Simulation summary

a-InGaZnO (In:Ga:Zn = 2:1:1), In atom (bonded to 5 O and 1 H; to 6 O without the defect; 2.14 Å from the defect) at an O vacancy holding one H (charge -1; as H on metal; the missing O was bonded to 1 In, 1 Ga and 1 Zn; nearest metals Zn at 1.9 Å, In at 2.2 Å, Ga at 2.4 Å, Ga at 3.0 Å and Ga at 3.4 Å) by DFT (r2SCAN) (remark: such values missed their lab check, which had only other elements; a learned potential made the glass; metals trap two of the electrons, and in HSE06 such forms are almost never as stable as charge +1; includes a lasting rearrangement of the glass) -> ¹¹⁵In nuclear quadrupole coupling constant (C_Q) -249 MHz, EFG tensor asymmetry 0.60
amorphous ternary oxide containing indium and gallium in a mole ratio of 3 to 1, In atom (with a share of the trapped electrons; neighbours O at 2.05, 2.19, 2.28 and 2.57 Å; nearest metal Ga at 2.56 Å; 3.24 Å from the defect) at interstitial H (charge -1; as a hydroxyl; nearest metals In at 2.7 Å, In at 2.7 Å, In at 2.7 Å, Ga at 2.8 Å and In at 3.2 Å) by LAK on r2SCAN geometries (remark: such values missed their lab check, which had only other elements; a learned potential made the glass; metals trap two of the electrons, and in HSE06 such forms are almost never as stable as charge +1; includes a lasting rearrangement of the glass) -> ¹¹⁵In nuclear quadrupole coupling constant (C_Q) -529 MHz, EFG tensor asymmetry 0.21
amorphous InGaZnO4, In atom (bonded to 6 O; 3.84 Å from the defect) at an O vacancy holding two H (charge 0; as two H on metals; the missing O was bonded to 2 In and 1 Ga; nearest metals In at 2.0 Å, Ga at 2.0 Å, In at 2.9 Å, Ga at 3.6 Å and Ga at 3.9 Å) by HSE06 on r2SCAN geometries (remark: such values missed their lab check, which had only other elements; a learned potential made the glass; includes a lasting rearrangement of the glass) -> ¹¹⁵In nuclear quadrupole coupling constant (C_Q) 293 MHz
amorphous In2O3, In atom (neighbours O at 2.12, 2.13, 2.17, 2.19, 2.20 and 2.36 Å; nearest metal In at 3.22 Å; 3.09 Å from the defect) at interstitial H (charge +1; as a hydroxyl; nearest metals In at 2.5 Å, In at 2.6 Å, In at 2.9 Å, In at 3.1 Å and In at 3.3 Å) by DFT (r2SCAN) (remark: such values missed their lab check, which had only other elements; a learned potential made the glass; the structure isn't a minimum in HSE06) -> ¹¹⁵In nuclear quadrupole coupling constant (C_Q) 176 MHz, EFG tensor asymmetry 0.30